Simulation summary

crystal & space group & system & method & remark & result & experiment \\
\hline
β-SiC & - & - & DFT-PBEsol & - & computed band gap 1.25 eV & band gap = 2.36 eV (3C, approximate) \\
rhombohedral Sn₅As₃ & R3m, #160 & - & DFT-PBE & - & density 6.504 g/cm³; mean distance to the nearest neighbour 2.837 Å; lattice constant a 8.320 Å; lattice constant c 10.46 Å; mean distance from the Sn site to its first shell of neighbours 2.964 Å & - \\
orthorhombic CrMnO₄ & Cmmm, #65 & -0.75% [100] uniaxial strain & DFT-PBE & - & density of states within about 0.2 eV of the Fermi level 0.293 states/eV per atom; spin polarisation near the Fermi level -68.22 %; largest spin moment on one atom 2.391 μB & - \\
V2SeS & Pmmn & +0.8% biaxial strain in the (010) plane & DFT-PBEsol & - & lattice constant a 3.234 Å; lattice constant b 6.099 Å; lattice constant c 5.769 Å; density 6.214 g/cm³; mean distance to the nearest neighbour 2.350 Å; shortest distance from S to its first shell of neighbours 2.284 Å & - \\
monoclinic In₃Ga₂AlP₆ & C2, #5 & constrained to the In₃Ga₂AlAs₆ lattice & DFT-PBEsol & - & lowest optical phonon at the zone centre (negative if imaginary) 77.13 cm⁻¹ & - \\
cubic Pt₂ZnSn & F4̄3m, #216 & P = 12 GPa & rev-vdW-DF2 & - & computed band gap 0.00 eV & - \\
rhombohedral LiGaSe₂ & R3m, #160 & +2.4% shear deformation between [11̄00] and [0001] & DFT-PBE & - & lowest optical phonon at the zone centre (negative if imaginary) 52.60 cm⁻¹ & - \\
Zn3InAlO6 & R3m & +2% uniaxial strain along [0001] & DFT-PBEsol & without LO-TO splitting & top optical phonon 645 cm⁻¹ & - \\